Computed values

Crystal & Space group & System & Method & Remark & Result & experiment \\
\hline
MgSe & P42/mmc & - & r²SCAN & - & theoretical density 3.34 g/cm^3; atomisation energy per atom 3.35 eV atom⁻¹ & MgSe (phase not stated): cohesive energy = 662 kJ/mol, or 3.43 eV per atom (heats of formation); MgSe (rock salt, Fm-3m): density = 4.21 g/cm³ \\
Au2InSn2 & P63/mmc & - & the learned potential PET-MAD, at its own relaxed structure and not DFT's & - & equilibrium volume predicted by a machine-learned interatomic potential 23.97 Å³/atom; E_f (MLIP energies, MLIP-relaxed geometries) -0.129 eV atom⁻¹; energy relative to competing phases from a machine-learning potential at its own optimized geometries 43 meV per atom & - \\
Cr2Se3 & P-31c & - & r²SCAN with spin-orbit coupling in second variation & - & orbital moment mL of the most magnetic atom calculated with r²SCAN -0.012 μ_B & - \\
ScFe & R-3m & - & r²SCAN & - & atomic volume 17.0 Å³/atom & - \\
GaHfSbO6 & Pc & - & r²SCAN+rVV10 & - & total magnetic moment per atom 0.00 μ_B/atom & - \\
Cu3Ir4O12 & Im-3 & - & r²SCAN+U & - & theoretical density 9.41 g/cm^3; formation energy ΔEcp relative to the most competing phases 63 meV per atom; Fermi-level density of states 0.42 per eV per atom & - \\
Co3NiCu6 & R-3m & - & r²SCAN & - & atomic volume 11.1 Å³/atom & - \\
Cu3GaIr4Os2Ta2S16 & I-42m & (001) surface & r²SCAN & - & surface energy 0.61 J/m² & - \\
Cu3Cr2F17 & P2/c & - & r²SCAN+U+rVV10 & - & bulk modulus B0 38 GPa & - \\
CuMgFeTiO5 & P21 & - & r²SCAN+U & - & largest atomic magnetic moment 3.71 μ_B; μ_0M_s 0.00 T; energy gain of the FM state over the most stable alternative spin configuration -253 meV per magnetic atom & - \\
Mo3S4 & R-3 & - & r²SCAN & - & modulus of elasticity in shear 28 GPa; elastic modulus 75 GPa & - \\
Sr2CuSbO6 & I4/m & - & r²SCAN+U & - & formation enthalpy -2.10 eV atom⁻¹ & - \\
Pb3Ni3O11 (100) surface & Pn-3 & spin-unpolarized & r²SCAN & - & surface energy 1.06 J/m² & - \\
CaZnSnN2 & Pbcn & - & r²SCAN & - & calculated min. direct gap 1.50 eV & - \\
Sr3Mo2Al3 & Pmm2 & - & r²SCAN & the magnetic order is undecided & total magnetic moment per atom 0.01 μ_B/atom & - \\
CuFeSc2O5 & P-6m2 & - & HSE06 & - & atomic volume 12.0 Å³/atom & - \\